First-principles data

[r²SCAN] Ag4In [R-3m], (0001) surface, 11.7 Å film: γ_surf = 0.99 J m-2
[vdW-DF-cx] TiSi7C8 [Cm], v_C (q = 0) (site 1 of 8), 32-atom supercell, elemental reference states (remark: doubtful: it includes the strain energy of another functional's geometry): defect formation energy = 3.93 eV
[r²SCAN] W2Ta5CN6 [P3m1], O_N (site 3 of 6), dopant: O, 16.7%: a-axis lattice constant = 2.930 Å, lattice constant c = 20.24 Å, average distance from the dopant site to its 6 nearest neighbors = 2.291 Å, per-atom volume change ΔV/V_0 = 0.498 %
[r²SCAN] ordered SrS0.25Se0.75 [P2/c], Sb_Se (site 3 of 3), 1 out of 12: a-axis lattice constant = 7.608 Å, unit cell dimension b = 8.884 Å, lattice constant c = 7.685 Å, average distance from the dopant site to its 6 nearest neighbors = 3.227 Å, per-atom volume change ΔV/V_0 = 1.757 %